TiNiAs2 [Pnma] was studied in r2SCAN, where its mean linear thermal expansion at 300 K in the full quasi-harmonic approximation by r2SCAN equals 13.2 10⁻⁶/K and its share of the positive part of the expansion at 300 K that modes with a negative Grüneisen parameter cancel, by r2SCAN equals 0.00 %.
Y4CuTe3 [R-3m] was studied in r2SCAN+rVV10, where its shear modulus equals 32 GPa and its Young's modulus equals 82 GPa.
Within r2SCAN, a (230) slab of MgIn2GeN4 [Pmn2_1] is found to have a surface energy of 1.63 J/m².
Within r2SCAN+rVV10, LiCuCl4 [P2_1/c] is found to have a volume of 20.3 Å³ per atom.
A (0001) slab of In6Al7 [R-3m] was studied in r2SCAN (remark: on the first side of (0001), next to Al), where its energy of NH3's fragments side by side in r2SCAN equals 0.01 eV.
Within r2SCAN, a (102) slab of CoPdP [P4/nmm] (spin polarisation off) is found to have a surface energy of 1.55 J/m².
Within r2SCAN+rVV10, a neutral V(Se) center in RbBi4Se7 [C2/m] is found to have a change of the net moment by a vacancy of 0.00 μB.
Within r2SCAN+U+rVV10, Sc7V9O24 [P1] is found to have a net magnetic moment of 0.45 μB per atom.